Computed values

Calculations on the (110) ordered Mg0.5Cd0.5Ag surface (Fm-3m) with RPBE (remark: relaxed again to a volume 8% larger than its try's) yield a DFT-RPBE adsorption energy E_ads of H of 0.233 eV, a ΔE_CO* (RPBE) of -0.19 eV and a DFT-RPBE adsorption energy of atomic hydrogen minus that of CO of 0.43 eV.

Calculations on the (20-1) ZrMoSb4 surface (Cm) with RPBE yield a DFT-RPBE adsorption energy E_ads of H of -0.06 eV, a DFT-RPBE adsorption energy E_ads of S of -0.98 eV and a ΔE_H* − ΔE_S* (RPBE) of 0.91 eV.

With RPBE, we obtain for Pr2ZnBi4 (P-4m2) (remark: −0.16 eV on another face) a DFT-RPBE adsorption energy E_ads of H of 0.26 eV.

Calculations on the (110) L21 Co2MnGe surface (slab: large) with RPBE yield a DFT-RPBE adsorption energy E_ads of H of -0.75 eV, a DFT-RPBE adsorption energy E_ads of N of -0.73 eV and a ΔE_H* − ΔE_N* (RPBE) of -0.02 eV.

With RPBE, we obtain for the (103) surface of HoCu2Ge2 (I4/mmm) a DFT-RPBE adsorption energy E_ads of H of 0.264 eV, a ΔE_CO* (RPBE) of -0.56 eV and a DFT-RPBE adsorption energy of atomic hydrogen minus that of CO of 0.83 eV.

With RPBE, we obtain for the (31-1) Y2Hf2N3 surface (C2/m) a DFT-RPBE adsorption energy E_ads of H of -0.86 eV, a DFT-RPBE adsorption energy E_ads of N of -2.46 eV and a ΔE_H* − ΔE_N* (RPBE) of 1.597 eV.

With RPBE, we obtain for the (10-12) LiHfSe2 surface (P-3m1) a DFT-RPBE adsorption energy E_ads of H of 0.18 eV, a DFT-RPBE adsorption energy E_ads of S of -0.85 eV and a ΔE_H* − ΔE_S* (RPBE) of 1.04 eV.

Calculations on the (31-1) Zr4N3 surface (C2/m) with RPBE yield a DFT-RPBE adsorption energy E_ads of H of -0.55 eV, a ΔE_OH* (RPBE) of -1.492 eV and a DFT-RPBE adsorption energy of atomic hydrogen minus that of OH of 0.94 eV.

Calculations on the (11-22) Zr5Sb3S surface (P6_3/mcm) with RPBE yield a DFT-RPBE adsorption energy E_ads of H of -0.80 eV, a DFT-RPBE adsorption energy E_ads of Cl of -2.17 eV and a ΔE_H* − ΔE_Cl* (RPBE) of 1.38 eV.

Calculations on the (10-12) surface of Mg10Zn3Ga3 (P-62m) with RPBE yield a DFT-RPBE adsorption energy E_ads of H of -0.05 eV.

With RPBE, we obtain for the (110) NbGaGe surface (Fdd2) a DFT-RPBE adsorption energy E_ads of H of -0.30 eV, a ΔE_CO* (RPBE) of -1.40 eV and a DFT-RPBE adsorption energy of atomic hydrogen minus that of CO of 1.11 eV.

Calculations on the (105) LaPtSn2 surface (Immm) with RPBE yield a DFT-RPBE adsorption energy E_ads of H of 0.07 eV.

With RPBE, we obtain for the (110) Fe5Pt4 surface (I4/mmm) a DFT-RPBE adsorption energy E_ads of H of -0.24 eV, a DFT-RPBE adsorption energy E_ads of S of -1.50 eV and a ΔE_H* − ΔE_S* (RPBE) of 1.25 eV.

With RPBE, we obtain for the (01-11) TiTaN surface (P3m1) a DFT-RPBE adsorption energy E_ads of H of -1.11 eV.

With RPBE, we obtain for the (001) HgSnBi2 surface (Pmmn) (remark: relaxed again to a volume 9% larger than its try's) a DFT-RPBE adsorption energy E_ads of H of 0.34 eV.

Calculations on the (111) surface of Ni20Sn3B6 (Fm-3m) with RPBE yield a DFT-RPBE adsorption energy E_ads of H of -0.58 eV.